Computed values

Within r2SCAN, Pt₅InSi (P4/mmm, #123) is found to have a majority-minus-minority spin polarisation of the current of 0.0 %, a minimum plasma frequency over all directions of 4.25 eV, an ω_p (maximum over directions) of 4.79 eV, a ρ_0λ of 14.3 10⁻¹⁶ Ω m², a resistivity × electron MFP, best axis of 13.6 10⁻¹⁶ Ω m² and a ρ × λ (worst-case axis) of 15.9 10⁻¹⁶ Ω m². ThPt2Si2 (P4/nmm) was studied in r2SCAN, where its majority-minus-minority spin polarisation of the current equals 0.0 %, its minimum plasma frequency over all directions equals 2.27 eV, its ω_p (maximum over directions) equals 4.71 eV, its ρ_0λ equals 19.0 10⁻¹⁶ Ω m², its resistivity × electron MFP, best axis equals 14.1 10⁻¹⁶ Ω m² and its ρ × λ (worst-case axis) equals 62.4 10⁻¹⁶ Ω m². Within r2SCAN, LuPt2Si (Pnma) is found to have a majority-minus-minority spin polarisation of the current of 0.0 %, a minimum plasma frequency over all directions of 2.50 eV, an ω_p (maximum over directions) of 3.45 eV, a ρ_0λ of 22.5 10⁻¹⁶ Ω m², a resistivity × electron MFP, best axis of 18.6 10⁻¹⁶ Ω m² and a ρ × λ (worst-case axis) of 35.9 10⁻¹⁶ Ω m². Nb4NiGe (P4/mcc) was studied in r2SCAN, where its majority-minus-minority spin polarisation of the current equals 0.0 %, its minimum plasma frequency over all directions equals 2.07 eV, its ω_p (maximum over directions) equals 3.21 eV, its ρ_0λ equals 17.4 10⁻¹⁶ Ω m², its resistivity × electron MFP, best axis equals 11.1 10⁻¹⁶ Ω m² and its ρ × λ (worst-case axis) equals 24.4 10⁻¹⁶ Ω m².